Calculated properties

Within PBEsol, trigonal DyMn$_{2}$O$_{6}$ (P$\bar{3}$1m) is found to have an average volume per atom of 10.8 Å^3/atom. Within r2SCAN, monoclinic C$_{4}$MoTi$_{4}$W (Pm) (-1.5% equibiaxial strain in (001)) is found to have an average volume per atom of 11.4 Å^3/atom.